Computed values

Compound & Symmetry & Method & Result \\
\hline
ZnCaSSe & P4̄m2, tetragonal & N12 & formation enthalpy -1.09 eV/atom \\
Ga2Al3O8 & C2/m & GGA-PBEsol & average DOS within approximately ±0.4 eV of the Fermi level 0.384 states/eV per atom \\